DFT results

compound, symmetry, functional, remark, result
tetragonal Cs₂SeI₄, "I4/mmm, #139", LAK, doubtful, hole mass (harmonic mean over directions) 4.508 m_e
ScVO4, P2/c, r²SCAN, -, hole mass (harmonic mean over directions) 1.439 m_e; energy relative to the I41/amd structure 50.49 meV/atom
CsAuO2, C2/m, PBEsol+D3(BJ), doubtful: it relaxed to a cell whose proportions differ from the given one's by over 8%, hole mass (harmonic mean over directions) 1.351 m_e
monoclinic Ga₃InP₂Sb₂, "C2, #5", r²SCAN, -, hole mass (harmonic mean over directions) 0.132 m_e
trigonal AlGeP, "P3m1, #156", SCAN+rVV10, -, hole mass (harmonic mean over directions) 0.174 m_e
orthorhombic barium lead lutetium oxide (BaPbLu₄O₈), "Amm2, #38", r²SCAN+rVV10, -, hole mass (harmonic mean over directions) 2.118 m_e
hexagonal ScTeH, "P6̄m2, #187", LDA, -, hole mass (harmonic mean over directions) 0.071 m_e; shear modulus (Hill average) 71.36 GPa; Young's modulus (Hill average) 169.6 GPa; elastic constant C11 172.5 GPa; elastic constant C12 43.60 GPa
rhombohedral calcium mercury zinc telluride (CaHg₂Zn₂Te₅), "R3m, #160", r²SCAN, -, hole mass (harmonic mean over directions) 0.271 m_e